{"compound": "pyrochlore calcium pyrotantalate", "method": "PBE0", "computed band gap [eV]": 4.44}
{"compound": "PtTe", "space_group": "R-3m, No. 166", "system": "2D sheet, N = 3 layers", "method": "PBE+D3(BJ)", "density of states within about 0.2 eV of the Fermi level [states/eV per atom]": 0.479}
{"compound": "InAlSeTe", "space_group": "Pm, No. 6", "method": "DFT-LDA", "electron effective mass [m_e]": 0.12}
{"compound": "Ga2Al2N3P", "space_group": "P3m1, No. 156", "method": "GGA-PBE", "formation energy [eV/atom]": -0.65}
{"compound": "Ru2CoPtAl4", "space_group": "P4/mmm, No. 123", "system": "(110) face, slab thickness = 8.4 Å", "method": "PET-OMat-S (machine-learned potential)", "surface energy [J/m2]": 1.85}
{"compound": "AlBN2", "space_group": "P3m1, No. 156", "system": "Sc incorporated on the Al sublattice (site 1 of 2), ε_biaxial = -2%, strain plane (0001) in the ordered-cell basis, doping level 1/8", "method": "GGA-PBEsol", "lattice constant a [Å]": 2.785, "lattice constant c [Å]": 9.556, "mean distance from the doped site to its 4 nearest neighbours [Å]": 1.947, "change in volume per atom [%]": 1.548}
{"compound": "Hf4CN", "space_group": "Cmmm, No. 65", "system": "(010) face, slab thickness = 7.5 Å", "method": "GGA-PBE", "work function [eV]": 3.37}
{"compound": "V2SeTe3", "space_group": "P3m1, No. 156", "system": "neutral Te vacancy (site 3 of 3), 24-site supercell, all Δμ = 0 relative to the elemental phases", "method": "PBE+D3(BJ)", "formation energy [eV]": 1.64}